When Sn2TiTe6 (C2/m) is calculated with rev-vdW-DF2, the ΔH_f is -0.29 eV per atom.